Simulation summary

Q: What does DFT (r2SCAN) give for a Br atom occupying an O lattice site (site 3 of 3) in beta-Li3O4P (Pmn21) (1/16 substitution)?
A: The total spin moment m_s of the cell is 1 μB and the largest single-site spin moment (m_max) is 0.280 μB.